Computed values

According to r²SCAN molecular dynamics, the recoil ejection of O from the surface of rearranged form of bare β-Ga2O3(010) (momentum imparted along the outward normal to the topmost atom, O, held to the surface by 2 O-Ga bonds, 1.37 nm² surface cell at 0 K) (remark: not checked against measurements; from the kinematics of one elastic head-on hit from behind, so not a sputtering threshold) has a minimum He ion energy to give the threshold recoil of 12.6 eV, a minimum Ne ion energy to give the threshold recoil of 8.17 eV, a minimum Ar ion energy to give the threshold recoil of 9.87 eV, a minimum Kr ion energy to give the threshold recoil of 15.0 eV, a minimum Xe ion energy to give the threshold recoil of 20.8 eV and a minimum electron energy to give the threshold recoil of 55.7 keV.
At the r²SCAN molecular dynamics level, the recoil ejection of F from the surface of Si(100)-(2×1), with one H on each dimer atom, then modified (H replaced by F: 6.8 per nm²) (kick along the outward normal to the F atom, which has 1 F-Si bond to the surface and is outermost, 1.18 nm² cell at 0 K) (remark: this method missed its lab check on differences between elements' cohesive energies; from the kinematics of one elastic head-on hit from behind, so not a sputtering threshold) shows a minimum He ion energy to give the threshold recoil of 11.8 eV, a minimum Ne ion energy to give the threshold recoil of 6.79 eV, a minimum Ar ion energy to give the threshold recoil of 7.76 eV, a minimum Kr ion energy to give the threshold recoil of 11.3 eV, a minimum Xe ion energy to give the threshold recoil of 15.4 eV and a minimum electron energy to give the threshold recoil of 55.7 keV.
According to r²SCAN molecular dynamics, the recoil ejection of O from the surface of α-cristobalite SiO2(101) at a coverage of 4.9 Cl/nm² (1.63 nm² slab at 0 K, O launched along the outward normal from 1.87 Å below the top atom, 2 bonds to substrate Si) (remark: not checked against measurements; from the kinematics of one elastic head-on hit from behind, so not a sputtering threshold) has a minimum He ion energy to give the threshold recoil of 17.2 eV, a minimum Ne ion energy to give the threshold recoil of 11.1 eV, a minimum Ar ion energy to give the threshold recoil of 13.4 eV, a minimum Kr ion energy to give the threshold recoil of 20.4 eV, a minimum Xe ion energy to give the threshold recoil of 28.4 eV and a minimum electron energy to give the threshold recoil of 74.6 keV.
According to r²SCAN molecular dynamics, the recoil ejection of Cu from the surface of clean Cu(100) (kick along the outward normal to the Cu atom, which has 8 Cu-Cu bonds to the surface and is outermost, 1.01 nm² cell at 0 K) (remark: this method missed its lab check on differences between elements' cohesive energies; may be off, as the trajectory didn't conserve energy well; from the kinematics of one elastic head-on hit from behind, so not a sputtering threshold) has a minimum He ion energy to give the threshold recoil of 22.6 eV, a minimum Ne ion energy to give the threshold recoil of 6.90 eV, a minimum Ar ion energy to give the threshold recoil of 5.32 eV, a minimum Kr ion energy to give the threshold recoil of 5.15 eV, a minimum Xe ion energy to give the threshold recoil of 5.74 eV and a minimum electron energy to give the threshold recoil of 130 keV.